Calculated properties

amorphous Ga-Zn oxide (Ga:Zn = 1:1), Zn atom (bonded to 4 O; to 5 O without the defect; 3.76 Å from the defect) at interstitial H (charge -1; as H on metal; nearest metals Ga at 1.5 Å, Zn at 2.1 Å, Ga at 2.7 Å, Zn at 2.9 Å and Ga at 3.1 Å) by r²SCAN (remark: not checked against measurements; a learned potential made the glass; usually not the lowest form at this charge; includes a lasting rearrangement of the glass; without the cell's charged background, about 0.2 eV higher per unit of positive charge; with the core hole its sign may differ) → initial-state Zn 1s core-level binding energy shift relative to the Zn average in the defect-free film 0.30 eV, initial-state Zn 1s core-level shift (CLS) from the same atom's binding energy in the pristine structure 0.16 eV